r²SCAN run on Ta₂TcB₂ in Pmmn finished: calculated density = 13.49 g/cm3, decomposition energy (negative if stable) = 51 meV per atom, cohesive energy (E_coh) = 7.62 eV atom⁻¹, DOS at the Fermi level = 0.33 per eV per atom
r2SCAN+rVV10 run on SrMgCl₄ (103) surface in I4₁/a finished: surface energy σ = 0.40 J m-2
r²SCAN run on Sc5Al in P-6m2 finished: cell volume per atom = 23.0 A^3/atom
r2SCAN+rVV10 run on VGaAl₂ (114) surface in I4/mmm finished: surface energy σ = 1.27 J m-2
r2SCAN+U run on Li₂NiO₃ in Fddd finished: shear modulus = 95 GPa, Young's modulus (Y) = 231 GPa
GGA-PBEsol run on BaIrSi in P4/nmm finished: calculated density = 7.38 g/cm3, decomposition energy (negative if stable) = -38 meV per atom, DOS at the Fermi level = 0.62 per eV per atom
HSE run on Cs₃BiO₃ in I-43m finished: heat of formation = -1.27 eV atom⁻¹
HSEsol run on Ba₇Bi₈TeCl₄₀ in P2, spin-restricted finished: heat of formation = -1.60 eV atom⁻¹
r²SCAN run on Sr₃NTe (211) surface in Pm-3m finished: work function = 2.50 eV
r²SCAN run on CdAl₃PbAs₅ in P1 finished: calculated density = 5.07 g/cm3, decomposition energy (negative if stable) = 52 meV per atom, cohesive energy (E_coh) = 3.28 eV atom⁻¹
r²SCAN run on Ce₈BiTh₃O₂₄ in P2/m finished: calculated density = 8.09 g/cm3, decomposition energy (negative if stable) = 31 meV per atom, cohesive energy (E_coh) = 6.92 eV atom⁻¹
r²SCAN run on Hf₃IrPtCuInSnSb in P3m1 finished: cell volume per atom = 20.6 A^3/atom
HSE06 with spin-orbit coupling where it matters, over all directions run on melilite-type Ba₂MgGe₂O₇, carriers: electrons finished: conduction-band effective mass = 0.42 m0
HSE run on Pb₂Y₂O₇ in Fd-3m, neutral vacancy on the oxygen sublattice finished: net moment change per monovacancy (ΔM_vac) = 0.00 μB
r2SCAN+U ΔSCF, scaled to measurement run on Rb₄Sr₂ZrNbO₇N in Pc, site: Sr1 finished: Ce³⁺ 4f→5d_1 excitation energy = 2.11 eV
r²SCAN run on Pd30Rh6Te23 in P1 finished: cell volume per atom = 21.4 A^3/atom
r²SCAN run on Li₂CuVO₄ in Pmn2₁ finished: heat of formation = -2.16 eV atom⁻¹
r2SCAN+rVV10 run on Sc₂Ge₃Cl₁₂ in P31m finished: net magnetic moment μ = 0.00 μB/atom
r²SCAN run on h-ZrRuP in P-62m finished: shear modulus = 95 GPa, Young's modulus (Y) = 251 GPa
HSE run on Rb₂ZnO₂ in Ibam finished: calculated lowest direct bandgap = 3.72 eV
r²SCAN run on Zr₃TaN₂ (201) surface in Cmcm finished: work function = 3.07 eV
r²SCAN run on MnP-type platinum monogermanide (101) surface in Pnma finished: surface energy σ = 1.16 J m-2
r2SCAN+rVV10 run on LiSr₄BiTe₃ in P-3m1 finished: calculated energy band gap = 1.00 eV
GGA-PBEsol run on ScNbN₂ (10-13) surface in P6₃/mmc finished: surface energy σ = 2.68 J m-2
HSE run on Cs₂LiAlAsP in C2/m finished: calculated lowest direct bandgap = 2.34 eV, calculated electronic band gap Eg with SOC included = 2.18 eV
HSE run on Mg3ZnO4 in Pmma finished: minimum direct CB1–CB2 splitting near the CBM (HSE06, up to 5 eV) = 2.42 eV
r²SCAN run on Ba₄CoTa₂NbO₁₂ in R-3m finished: cell volume per atom = 13.8 A^3/atom
r²SCAN run on Pt4Si7 in R-3m finished: weighted surface energy of the Wulff shape = 1.00 J m-2, equilibrium morphology flatness = 1.07, elongation of the Wulff polyhedron = 1, formation energy of a 5 nm nanoparticle = -0.342 eV atom⁻¹
r²SCAN run on Zn₄TiW₃O₁₂ in Cm finished: shear modulus = 70 GPa, Young's modulus (Y) = 186 GPa
r²SCAN run on half-Heusler titanium nickel tin (331) surface in F-43m, spin-restricted (remark: may be polar) finished: surface energy σ = 2.09 J m-2
r2SCAN+rVV10 run on Na₂Ir(OH)₆ in P-1 finished: net magnetic moment μ = 0.00 μB/atom
HSE run on Ga₂AlTe₃ in C2/m finished: calculated energy band gap = 1.91 eV